DFT results

We ran PBE0@PBE on rhombohedral InNO3 (space group #160) and found that its calculated band gap is 3.90 eV.